First-principles data

Calculations on gaseous GaMe(OH2) (name: aqua(methyl)gallium) with binary-encounter-Bethe (BEB) theory on Hartree-Fock orbitals with an ωB97M-V threshold (remark: not checked against measurements) yield a peak electron-impact total ionization cross section (TICS) of 9.21 Å² and an energy of the electron-impact ionisation cross-section maximum of 70 eV. Calculations on gaseous AlH (name: aluminium monohydride) with binary-encounter-Bethe (BEB) theory on Hartree-Fock orbitals with an ωB97M-V threshold (remark: not checked against measurements) yield a peak electron-impact total ionization cross section (TICS) of 4.96 Å² and an energy of the electron-impact ionisation cross-section maximum of 42 eV. Calculations on gaseous RuH(CO)4 (name: tetracarbonylhydridoruthenium) with binary-encounter-Bethe (BEB) theory on Hartree-Fock orbitals with an ωB97M-V threshold (remark: not checked against measurements; Hartree-Fock's electronic state may differ from DFT's) yield a peak electron-impact total ionization cross section (TICS) of 14.9 Å² and an energy of the electron-impact ionisation cross-section maximum of 94 eV. Calculations on gaseous AlHEt2 (name: diethylhydridoaluminium) with binary-encounter-Bethe (BEB) theory on Hartree-Fock orbitals with an ωB97M-V threshold (remark: not checked against measurements) yield a peak electron-impact total ionization cross section (TICS) of 14.9 Å² and an energy of the electron-impact ionisation cross-section maximum of 69 eV. With binary-encounter-Bethe (BEB) theory on Hartree-Fock orbitals with an ωB97M-V threshold, we obtain for gaseous Nb(OEt) (name: ethoxoniobium) (remark: not checked against measurements; Hartree-Fock's electronic state may differ from DFT's) a peak electron-impact total ionization cross section (TICS) of 12.9 Å² and an energy of the electron-impact ionisation cross-section maximum of 70 eV. With binary-encounter-Bethe (BEB) theory on Hartree-Fock orbitals with an ωB97M-V threshold, we obtain for gaseous AlMe2(OH) (name: hydroxodimethylaluminium) (remark: not checked against measurements) a peak electron-impact total ionization cross section (TICS) of 10.5 Å² and an energy of the electron-impact ionisation cross-section maximum of 74 eV. Calculations on gaseous Ti(OH)4 (name: tetrahydroxotitanium) with binary-encounter-Bethe (BEB) theory on Hartree-Fock orbitals with an ωB97M-V threshold (remark: not checked against measurements; Hartree-Fock's electronic state may differ from DFT's) yield a peak electron-impact total ionization cross section (TICS) of 10.4 Å² and an energy of the electron-impact ionisation cross-section maximum of 96 eV. With binary-encounter-Bethe (BEB) theory on Hartree-Fock orbitals with an ωB97M-V threshold, we obtain for gaseous SiOFBr (name: bromofluorooxosilicon) (remark: not checked against measurements) a peak electron-impact total ionization cross section (TICS) of 7.95 Å² and an energy of the electron-impact ionisation cross-section maximum of 84 eV. Calculations on gaseous Y(iPr-fmd) (name: (N,N'-diisopropylformamidinato)yttrium) with binary-encounter-Bethe (BEB) theory on Hartree-Fock orbitals with an ωB97M-V threshold (remark: not checked against measurements; Hartree-Fock's electronic state may differ from DFT's) yield a peak electron-impact total ionization cross section (TICS) of 27.3 Å² and an energy of the electron-impact ionisation cross-section maximum of 68 eV. With binary-encounter-Bethe (BEB) theory on Hartree-Fock orbitals with an ωB97M-V threshold, we obtain for gaseous SiCl3(NHtBu) (name: (tert-butylamino)trichlorosilane) (remark: not checked against measurements) a peak electron-impact total ionization cross section (TICS) of 23.5 Å² and an energy of the electron-impact ionisation cross-section maximum of 75 eV. Calculations on gaseous B(AsH3) (name: (arsine)boron) with binary-encounter-Bethe (BEB) theory on Hartree-Fock orbitals with an ωB97M-V threshold (remark: not checked against measurements) yield a peak electron-impact total ionization cross section (TICS) of 8.10 Å² and an energy of the electron-impact ionisation cross-section maximum of 55 eV. Calculations on gaseous Hf(NMe2)3(OH) (name: tris(dimethylamido)(hydroxo)hafnium) with binary-encounter-Bethe (BEB) theory on Hartree-Fock orbitals with an ωB97M-V threshold (remark: not checked against measurements; Hartree-Fock's electronic state may differ from DFT's) yield a peak electron-impact total ionization cross section (TICS) of 29.1 Å² and an energy of the electron-impact ionisation cross-section maximum of 78 eV. With binary-encounter-Bethe (BEB) theory on Hartree-Fock orbitals with an ωB97M-V threshold, we obtain for gaseous SiCl(NCO) (name: chloro(isocyanato)silicon) (remark: not checked against measurements) a peak electron-impact total ionization cross section (TICS) of 9.86 Å² and an energy of the electron-impact ionisation cross-section maximum of 77 eV. With binary-encounter-Bethe (BEB) theory on Hartree-Fock orbitals with an ωB97M-V threshold, we obtain for gaseous AlBrI (name: bromoiodoaluminium) (remark: not checked against measurements) a peak electron-impact total ionization cross section (TICS) of 12.4 Å² and an energy of the electron-impact ionisation cross-section maximum of 54 eV. Calculations on gaseous PCl2(OSiMe3) (name: dichloro(trimethylsiloxy)phosphine) with binary-encounter-Bethe (BEB) theory on Hartree-Fock orbitals with an ωB97M-V threshold (remark: not checked against measurements) yield a peak electron-impact total ionization cross section (TICS) of 21.4 Å² and an energy of the electron-impact ionisation cross-section maximum of 74 eV. Calculations on gaseous Hf(OiPr) (name: isopropoxohafnium) with binary-encounter-Bethe (BEB) theory on Hartree-Fock orbitals with an ωB97M-V threshold (remark: not checked against measurements; its ionization threshold is unsure; Hartree-Fock's electronic state may differ from DFT's) yield a peak electron-impact total ionization cross section (TICS) of 15.2 Å² and an energy of the electron-impact ionisation cross-section maximum of 66 eV.